bare Cu(111), ordered monolayer of the phosphonic acid C6H7O3P (R-PO(OH)2 → RPO3H* + ½ H2, R = phenyl), 3.64 molecules per nm², 1 per cell; rev-vdW-DF2 (remark: not checked against measurements); reaction energy per molecule (from the uncoated surface and the gas, negative if favourable): -1.62 eV; reaction energy per area (from the uncoated surface and the gas, negative if favourable): -5.9 eV/nm²; work function of the uncoated surface: 5.07 eV
clean tungsten (110) surface, ordered monolayer of the thiol C10H5F17S (R-SH → RS* + ½ H2, R = 1H,1H,2H,2H-perfluorodecyl), Γ = 2.83 molecules nm⁻², 1/cell; BEEF-vdW on rev-vdW-DF2 geometries (remark: not checked against measurements); reaction energy per molecule (from the uncoated surface and the gas, negative if favourable): -2.99 eV; work function of the uncoated surface: 5.07 eV
bare α-Al2O3(0001) slab, ordered monolayer of the alcohol C4H10O (R-OH → RO* + H*, R = butyl, H* on a surface anion), Γ = 2.56 molecules nm⁻², 1/cell; optB88-vdW on rev-vdW-DF2 geometries (remark: not checked against measurements); reaction energy per molecule (from the uncoated surface and the gas, negative if favourable): -2.39 eV
bare monoclinic HfO2(-111), ordered monolayer of the carboxylic acid C12H24O3 (R-COOH → RCOO* + H*, R = 11-hydroxyundecyl, H* on a surface anion), 2.29 molecules per nm², 1 per cell; r2SCAN+rVV10 on rev-vdW-DF2 geometries (remark: not checked against measurements); reaction energy per molecule (from the uncoated surface and the gas, negative if favourable): -3.69 eV